DFT results

| Formula | Space group | Functional | Computed smallest valence-to-conduction band separation at the same k-point [eV] | Computed electronic band gap Eg with SOC included [eV] |
|---|---|---|---|---|
| Ba8HSb5 | I-4 | r²SCAN+rVV10 | 1.38 | 1.21 |